Computed values

With r2SCAN, we obtain for Sc3GeN in Cmcm, No. 63 a bare Drude plasma energy of 3.38 eV, a lowest of the three principal unscreened plasma energies of 1.42 eV, an energy of the lowest-lying plasmon of 14.55 eV, a total solar absorptance of an opaque surface of 55 %, a T_vis of a 10 nm film of 37 % and a hyperbolic spectral bandwidth Δ(ħω) of 0.00 eV.

With r2SCAN, we obtain for FeNi2Zn in Pmmm, No. 47 a bare Drude plasma energy of 6.62 eV, a lowest of the three principal unscreened plasma energies of 5.88 eV, an energy of the lowest-lying plasmon of 11.74 eV, a plasmonic quality factor −ε_1/ε_2 at 633 nm of 0.24, a total solar absorptance of an opaque surface of 34 % and a T_vis of a 10 nm film of 22 %.

With r2SCAN, we obtain for La2Rh4Sb3 in Cmce, No. 64 a bare Drude plasma energy of 2.48 eV, a lowest of the three principal unscreened plasma energies of 2.06 eV, an energy of the lowest-lying plasmon of 14.29 eV, a total solar absorptance of an opaque surface of 48 %, a T_vis of a 10 nm film of 29 % and a hyperbolic spectral bandwidth Δ(ħω) of 0.00 eV.

With r2SCAN, we obtain for Zr3GaO in Cmcm a bare Drude plasma energy of 3.39 eV, a lowest of the three principal unscreened plasma energies of 1.85 eV, an energy of the lowest-lying plasmon of 16.51 eV, a total solar absorptance of an opaque surface of 46 %, a T_vis of a 10 nm film of 25 % and a hyperbolic spectral bandwidth Δ(ħω) of 0.00 eV.

Calculations on Y2Ir4ZnSn3 in P-4m2, No. 115 with r2SCAN yield a bare Drude plasma energy of 3.82 eV, a lowest of the three principal unscreened plasma energies of 3.06 eV, an energy of the lowest-lying plasmon of 14.28 eV, a total solar absorptance of an opaque surface of 44 %, a T_vis of a 10 nm film of 26 % and a hyperbolic spectral bandwidth Δ(ħω) of 0.00 eV.

With r2SCAN, we obtain for V6IrSb in Pm-3, No. 200 a bare Drude plasma energy of 2.49 eV, an energy of the lowest-lying plasmon of 19.22 eV, a plasmonic quality factor −ε_1/ε_2 at 633 nm of 0.08, a total solar absorptance of an opaque surface of 35 %, a T_vis of a 10 nm film of 12 % and an average imaginary part of the interband relative permittivity (800–2500 nm) of 54.

With r2SCAN, we obtain for Zr6InGa in P4/mmm a bare Drude plasma energy of 3.48 eV, a lowest of the three principal unscreened plasma energies of 3.37 eV, an energy of the lowest-lying plasmon of 16.04 eV, a plasmonic quality factor −ε_1/ε_2 at 633 nm of 0.07, a total solar absorptance of an opaque surface of 38 % and a T_vis of a 10 nm film of 21 %.

Calculations on Y2IrPdC in P4/mmm, No. 123 with r2SCAN yield a bare Drude plasma energy of 4.80 eV, a lowest of the three principal unscreened plasma energies of 3.67 eV, an energy of the lowest-lying plasmon of 7.97 eV, a plasmonic quality factor −ε_1/ε_2 at 633 nm of 0.04, a total solar absorptance of an opaque surface of 47 % and a T_vis of a 10 nm film of 37 %.

Calculations on MnPdAu2 in P4/mmm, No. 123 with r2SCAN yield a bare Drude plasma energy of 4.93 eV, a lowest of the three principal unscreened plasma energies of 3.29 eV, a plasmonic quality factor −ε_1/ε_2 at 633 nm of 0.34, a total solar absorptance of an opaque surface of 36 %, a T_vis of a 10 nm film of 23 % and a hyperbolic spectral bandwidth Δ(ħω) of 0.19 eV.

Calculations on gamma-brass Ag9In4 with r2SCAN yield a bare Drude plasma energy of 4.56 eV, a plasmonic quality factor −ε_1/ε_2 at 633 nm of 1.3, a total solar absorptance of an opaque surface of 22 %, a T_vis of a 10 nm film of 21 % and an average imaginary part of the interband relative permittivity (800–2500 nm) of 75.

Calculations on Mg5Ag6Zn in Immm, No. 71 with r2SCAN yield a bare Drude plasma energy of 7.58 eV, a lowest of the three principal unscreened plasma energies of 7.15 eV, an energy of the lowest-lying plasmon of 8.08 eV, a plasmonic quality factor −ε_1/ε_2 at 633 nm of 0.43, a total solar absorptance of an opaque surface of 19 % and a T_vis of a 10 nm film of 21 %.

With r2SCAN, we obtain for Sc4IrGa3 in Pmm2 a bare Drude plasma energy of 3.24 eV, a lowest of the three principal unscreened plasma energies of 1.53 eV, an energy of the lowest-lying plasmon of 13.99 eV, a plasmonic quality factor −ε_1/ε_2 at 633 nm of 0.21, a total solar absorptance of an opaque surface of 44 % and a T_vis of a 10 nm film of 33 %.

With r2SCAN, we obtain for La3Ag2In9 in Immm, No. 71 a bare Drude plasma energy of 3.47 eV, a lowest of the three principal unscreened plasma energies of 2.78 eV, an energy of the lowest-lying plasmon of 11.46 eV, a plasmonic quality factor −ε_1/ε_2 at 633 nm of 0.14, a total solar absorptance of an opaque surface of 38 % and a T_vis of a 10 nm film of 19 %.

With r2SCAN, we obtain for Sr3Au2In9 in Immm, No. 71 a bare Drude plasma energy of 3.90 eV, a lowest of the three principal unscreened plasma energies of 3.57 eV, an energy of the lowest-lying plasmon of 10.86 eV, a plasmonic quality factor −ε_1/ε_2 at 633 nm of 0.36, a total solar absorptance of an opaque surface of 34 % and a T_vis of a 10 nm film of 19 %.

With r2SCAN, we obtain for WPd2Pt in P4mm, No. 99 a bare Drude plasma energy of 6.56 eV, a lowest of the three principal unscreened plasma energies of 5.17 eV, a plasmonic quality factor −ε_1/ε_2 at 633 nm of 0.21, a total solar absorptance of an opaque surface of 31 %, a T_vis of a 10 nm film of 15 % and a hyperbolic spectral bandwidth Δ(ħω) of 0.00 eV.

With r2SCAN, we obtain for SrAu3Ge in I4mm a bare Drude plasma energy of 4.52 eV, an energy of the lowest-lying plasmon of 10.42 eV, a plasmonic quality factor −ε_1/ε_2 at 633 nm of 0.46, a total solar absorptance of an opaque surface of 39 %, a T_vis of a 10 nm film of 25 % and a hyperbolic spectral bandwidth Δ(ħω) of 0.00 eV.

With r2SCAN, we obtain for NiZnSi in Pnma, No. 62 a bare Drude plasma energy of 3.97 eV, a lowest of the three principal unscreened plasma energies of 3.56 eV, an energy of the lowest-lying plasmon of 18.40 eV, a plasmonic quality factor −ε_1/ε_2 at 633 nm of 0.08, a total solar absorptance of an opaque surface of 42 % and a T_vis of a 10 nm film of 24 %.

Calculations on HgH in Fddd with r2SCAN+rVV10 yield a bare Drude plasma energy of 1.51 eV, a lowest of the three principal unscreened plasma energies of 0.03 eV, an energy of the lowest-lying plasmon of 5.97 eV, an interband absorption onset energy of 0.90 eV, a total solar absorptance of an opaque surface of 57 % and a T_vis of a 10 nm film of 27 %.

With r2SCAN, we obtain for Ca3Ni2Zn4 in C2/m, No. 12 a bare Drude plasma energy of 4.15 eV, a lowest of the three principal unscreened plasma energies of 3.78 eV, an energy of the lowest-lying plasmon of 11.61 eV, a plasmonic quality factor −ε_1/ε_2 at 633 nm of 0.64, a total solar absorptance of an opaque surface of 33 % and a T_vis of a 10 nm film of 33 %.

Calculations on MgIr2Ga3 in Cmmm with r2SCAN yield a bare Drude plasma energy of 6.09 eV, a lowest of the three principal unscreened plasma energies of 5.52 eV, an energy of the lowest-lying plasmon of 15.22 eV, a plasmonic quality factor −ε_1/ε_2 at 633 nm of 0.88, a total solar absorptance of an opaque surface of 39 % and a T_vis of a 10 nm film of 62 %.

Calculations on Ca2Pd4ZnSn3 in P-4m2, No. 115 with r2SCAN yield a bare Drude plasma energy of 5.20 eV, a lowest of the three principal unscreened plasma energies of 4.53 eV, an energy of the lowest-lying plasmon of 11.65 eV, a plasmonic quality factor −ε_1/ε_2 at 633 nm of 1.2, a total solar absorptance of an opaque surface of 31 % and a T_vis of a 10 nm film of 43 %.

With r2SCAN, we obtain for Ti2Pd2Zn3 in C2/m, No. 12 a bare Drude plasma energy of 2.57 eV, an energy of the lowest-lying plasmon of 13.09 eV, a plasmonic quality factor −ε_1/ε_2 at 633 nm of 0.08, a total solar absorptance of an opaque surface of 45 %, a T_vis of a 10 nm film of 26 % and a hyperbolic spectral bandwidth Δ(ħω) of 0.00 eV.

Calculations on Sr3Pt8Ag in R3m with r2SCAN yield a bare Drude plasma energy of 4.24 eV, an energy of the lowest-lying plasmon of 23.06 eV, a plasmonic quality factor −ε_1/ε_2 at 633 nm of 0.43, a total solar absorptance of an opaque surface of 39 %, a T_vis of a 10 nm film of 27 % and a hyperbolic spectral bandwidth Δ(ħω) of 0.00 eV.

Calculations on Mg3Ni2Ge in Fd-3m, No. 227 with r2SCAN yield a bare Drude plasma energy of 4.24 eV, an energy of the lowest-lying plasmon of 15.66 eV, a plasmonic quality factor −ε_1/ε_2 at 633 nm of 0.49, a total solar absorptance of an opaque surface of 37 %, a T_vis of a 10 nm film of 21 % and an average imaginary part of the interband relative permittivity (800–2500 nm) of 35.